crystal; space group; system; functional; remark; effective mass of electrons [m₀]; experiment
orthorhombic Al₃BP₃As; #25; -; GGA-PBEsol; -; 0.39; -
RbAgHgSe2; C2/m; -; r2SCAN+D4; -; 0.13; -
LaYLu4N6; C2; -; r²SCAN; doubtful; 0.19; -
triclinic CuS₂C₂O₆F₆; #2; ultrathin sheet, 2L; HISS; doubtful; 5.94; -
Rb2Ag2HfTe4; C222; -; TASK; -; 0.61; -
Sn2PtS6; C2/m; -; optB88-vdW; -; 0.46; -
monoclinic PdSeO₃; #12; ultrathin sheet, 3L; HISS; -; 1.01; -
monoclinic Cd₂SnO₄; #12; -; mBEEF; -; 0.21; Cd2SnO4 (phase not stated): electron mass = 0.34 m_e (film, 298 K, degenerate n-type, sputtered, method of four coefficients)
monoclinic Mg₅VO₆; #12; -; r²SCAN; -; 0.36; -
Cu4Si2Se5S; Cm; -; N12; -; 0.15; -
orthorhombic CuBiSF₂; #63; -; r2SCAN+D3(BJ)+SOC; -; 0.67; -
monoclinic Ba₂H₂BrCl₃; #6; -; r²SCAN; doubtful; 0.62; -
tetragonal Fr₂AgAuCl₆; #139; -; HSE; -; 0.87; -
Y4N2SSe2; C2/m; -; GLLB-SC; -; 1.05; -
K2MnCl4Br2; I4/mmm; -; HISS; -; 0.62; -
tetragonal Rb₂ZrBr₅Cl; #107; -; r²SCAN; doubtful; 1.64; -